Simulation summary

Task: estimate the r2SCAN+rVV10 result for Tl2Cr2TeSe6 [C2/m].
Answer: effective mass m_n* for electrons 13° away from the c axis 0.34 mₑ, effective electron mass at 13° to the a* axis 0.52 mₑ and effective electron mass in the b direction 0.59 mₑ

Task: estimate the r2SCAN+rVV10 result for monoclinic Ac1 K2 Se4 Y1 [P2/m, No. 10].
Answer: electron effective mass in a direction tilted 6 degrees from the a axis 0.51 mₑ, effective electron mass in the b direction 0.54 mₑ and electron effective mass m_e* at 6° from the (001) normal 0.83 mₑ

Q: What does DFT (r2SCAN) give for HP-Bi2O3 [P31c]?
A: The electron effective mass in the ab plane is 0.33 mₑ and the electron effective mass along c is 0.39 mₑ.

Task: estimate the r2SCAN+rVV10 result for YAlSe3 [Ama2].
Answer: a-axis electron effective mass 0.26 mₑ, electron effective mass along c 1.4 mₑ and effective electron mass in the b direction 6.3 mₑ

Task: estimate the r2SCAN+rVV10 result for BaCeAgSe2S [Cmcm].
Answer: a-axis electron effective mass 0.67 mₑ, effective electron mass in the b direction 0.84 mₑ and electron effective mass along c 1.3 mₑ

Task: estimate the r2SCAN+rVV10 result for GeTaF7 [P21/m].
Answer: electron effective mass m_e* at 11° from the (001) normal 5.1 mₑ, effective electron mass in the b direction 6.1 mₑ and electron effective mass in a direction tilted 11 degrees from the a axis 19 mₑ

Task: estimate the r2SCAN+rVV10 result for monoclinic Be1 Br4 In1 Li1 [P21/m, No. 11].
Answer: effective mass m_n* for electrons 6° away from the c axis 0.69 mₑ, effective electron mass in the b direction 0.76 mₑ and effective electron mass at 6° to the a* axis 5.0 mₑ

Q: What does DFT (r2SCAN) give for Rb2KTlF6 [C2/m]?
A: The effective electron mass in the b direction is 0.88 mₑ, the electron effective mass in a direction tilted 17 degrees from the a axis is 0.90 mₑ and the electron effective mass m_e* at 17° from the (001) normal is 0.91 mₑ.

Task: estimate the r2SCAN+U result for triclinic Fe2 Mg1 Mn2 O16 P4 [P1, No. 1].
Answer: m_e* (20° from [1−10]) 4.4 mₑ and m_e* (7° from [110]) 8.1 mₑ

Q: What does DFT (r2SCAN) give for LiH3F4 [R-3c]?
A: The electron effective mass in the ab plane is 0.59 mₑ and the electron effective mass along c is 0.69 mₑ.

Task: estimate the r2SCAN+U result for triclinic Cr1 Mn1 O6 W1 [P-1, No. 2].
Answer: m_e* (22° from [101]) 2.2 mₑ, m_e* (23° from [1−1−1]) 4.6 mₑ and m_e* (25° from [11−1]) 20 mₑ

Q: What does r2SCAN+rVV10 give for orthorhombic Pb1 Ra3 S4 [Pmmm, No. 47]?
A: The effective electron mass in the b direction is 0.11 mₑ, the a-axis electron effective mass is 2.1 mₑ and the electron effective mass along c is 27 mₑ.

Q: What does r2SCAN+U give for orthorhombic F3 Mn2 O1 [Pnma, No. 62]?
A: The effective electron mass in the b direction is 1.8 mₑ.

Q: What does r2SCAN+rVV10 give for tetragonal Cl4 Pd1 Rb2 [P4/mmm, No. 123]?
A: The electron effective mass in the ab plane is 0.87 mₑ and the electron effective mass along c is 13 mₑ.

Q: What does DFT (r2SCAN) give for trigonal As1 Ba1 O6 Sb1 [P312, No. 149]?
A: The electron effective mass in the ab plane is 0.41 mₑ and the electron effective mass along c is 0.61 mₑ.

Task: estimate the r2SCAN+rVV10 result for K3In3SnS8 [R-3m].
Answer: electron effective mass in the ab plane 0.41 mₑ and electron effective mass along c 0.72 mₑ